Mg2Ni2Si3 [C2/m] was studied in RPA@r2SCAN, where its ΔEf equals -0.29 eV/atom.

TaSiAs [P3112] was studied in DFT (r2SCAN), where its ΔEf equals -0.20 eV/atom.